DFT results

[WC] MnCo3Pt2Ni2 (space group P-4m2), at 4 gigapascals: DOS within ~0.2 eV of E_F = 1.058 states/eV per atom, near-E_F spin polarization = -23.98 %, maximum spin magnetic moment on a single atom = 3.166 μ_B
[r²SCAN] GaTeS (space group P2_1/c): ρ_calc = 5.125 g/cc, ⟨d_NN⟩ = 2.431 Å, lattice constant a = 6.769 Å, b-axis lattice constant = 5.706 Å, interaxial angle β in the conventional cell = 91.28 degrees, average distance from the Ga site to its 5 nearest neighbors = 2.602 Å